formula & case & method & remark & top of the proposed energy profile, referenced to the adsorbed reactant [eV] \\
\hline
the reaction Co(CH2CHCH2)(CO)3* → Co(CH2CHCH2)(CO)2* + CO* on Si-terminated CoSi2(111) precovered with 8.1 Cl per nm² & 1.49 nm² cell & optB88-vdW//rev-vdW-DF2 & the same calculation in rev-vdW-DF2 missed its lab check on clean surfaces' barriers; the surface itself rearranges; the layer rearranges into a higher form than its reference, and a lower one may exist; the barrier may be far too high, as the top wasn't joined to the reactant; no saddle, as the path falls straight to the products & 0.39 \\